Q: What does PBE+U give for rhombohedral SbCo2GaO6 in #146?
A: The largest single-site spin moment (m_max) is 2.700 μB.

Task: estimate the PBE result for monoclinic HfSi3O8 in #3.
Answer: a-axis lattice constant 4.401 Å, unit-cell parameter b 5.147 Å, c 4.742 Å, calculated density 6.056 g cm⁻³, average nearest-neighbor distance 1.793 Å and conventional unit-cell parameter β 94.20 degrees